Computed values

HfO2 (space group Pca21), (100) surface, 7.8 Å film / PET-OMAD-S+D3(BJ) (machine-learned potential) / surface energy: 1.91 J/m2
CuPt-ordered AlGaAs2, (11-20) surface plane, 12.1 Å thick film / MS2 (remark: doubtful: it includes the strain energy of another functional's geometry) / surface energy: 0.81 J/m2
alpha-Ti (space group P6_3/mmc), (0001) surface plane, 18.6 Å thick film / MACE-MPA-0 (machine-learned potential) / surface energy: 1.87 J/m2; vs observed: Ti (P63/mmc): mean surface energy 1.7 J/m²
MnBe3 (space group Pm-3m), (111) surface plane, 5.6 Å thick film / MACE-MPA-0 (machine-learned potential) / surface energy: 2.22 J/m2
NiAl6 (space group R-3m), (11-20) surface, 4.2 Å film / r2SCAN (remark: doubtful: it includes the strain energy of another functional's geometry) / surface energy: 1.30 J/m2
ZnBaOS (space group Cmcm), (100) surface plane, 7.8 Å thick film / optB88-vdW (remark: doubtful: it includes the strain energy of another functional's geometry) / surface energy: 1.06 J/m2
hexagonal CdTe, (10-10) surface plane, 16.2 Å thick film / PET-MAD-S 1.6 (machine-learned potential) / surface energy: 0.25 J/m2
Co2NiSi6 (space group P-3m1), (11-20) surface, 7.6 Å film / PBE / surface energy: 1.57 J/m2
ZrVWC2 (space group R3m), (11-20) surface, 9.3 Å film / SevenNet-l3i5 (machine-learned potential) / surface energy: 3.12 J/m2
D022 Al3Ti, (100) surface plane, 9.6 Å thick film / MACE-MPA-0 (machine-learned potential) / surface energy: 1.76 J/m2
SnGeO4 (space group P-42_1m), (001) surface plane, 12.2 Å thick film / RPBE+D3 (remark: doubtful: it includes the strain energy of another functional's geometry) / surface energy: 2.13 J/m2
rutile RuO2, (001) surface plane, 6.2 Å thick film / PBE / surface energy: 1.64 J/m2
Li2ZrMoO6 (space group R-3), (11-20) surface, 7.6 Å film / LDA / surface energy: 1.34 J/m2
TiHfO4 (space group C2/m), (001) surface plane, 19.4 Å thick film / CHGNet 0.3.0+D3(BJ) (machine-learned potential) / surface energy: 0.68 J/m2
InGaO3 (space group R3c), (11-20) surface, 5.3 Å film / PBE (remark: doubtful: it includes the strain energy of another functional's geometry) / surface energy: 0.96 J/m2
AgCo (space group P-6m2), (11-20) surface plane, 8.1 Å thick film / RPBE (remark: doubtful: it includes the strain energy of another functional's geometry) / surface energy: 0.87 J/m2